When SnHgCu$_{2}$Te$_{4}$ (space group I$\bar{4}$) is calculated with hybrid DFT (HSE06), the computed energy gap is 0.35 eV.
We ran r2SCAN+rVV10 on Bi$_{2}$Hf$_{3}$Sb (space group Cmcm) and found that its average volume per atom is 23.7 Å³/atom.
We ran r2SCAN+rVV10 on Al$_{2}$CO (space group P6$_{3}$mc) and found that its K$_{0}$ is 207 GPa.
We ran r2SCAN+rVV10 on Zn$_{3}$Mg$_{2}$SeS$_{4}$ (space group I$\bar{4}$m2) and found that its average volume per atom is 21.2 Å³/atom.
When BiYSrSe$_{4}$ (space group P2/m) is calculated with r2SCAN+rVV10, the average volume per atom is 30.3 Å³/atom.
We ran hybrid DFT (HSE06) on HfTi3O8 (space group P-1) and found that its computed energy gap is 4.06 eV.
When ordered RbSe$_{0.5}$S$_{0.5}$ (space group P31m) is calculated with r2SCAN+rVV10, the enthalpy of formation is -1.10 eV per atom.
We ran DFT (r2SCAN) on CaAg4Al2 (space group I4/mmm) and found that its average volume per atom is 18.5 Å³/atom.
We ran DFT (r2SCAN) on W$_{2}$VO$_{6}$ (space group P4$_{2}$/mnm) and found that its computed energy gap is 0.00 eV.
When As substituting for Te (AsTe) in MgTe (space group F$\bar{4}$3m) is calculated with the study of a defect (r2SCAN+rVV10, against HSE06's band edges), the defect formation energy at mid-gap under the most favorable growth conditions is 0.62 eV.
When Sc$_{2}$LiTe$_{3}$ (space group Immm) is calculated with DFT (r2SCAN), the shear modulus of elasticity is 33 GPa and the modulus of elasticity in tension is 81 GPa.
We ran DFT (r2SCAN) on Co$_{3}$La$_{4}$O$_{9}$ (space group Pnma) and found that its average volume per atom is 13.6 Å³/atom.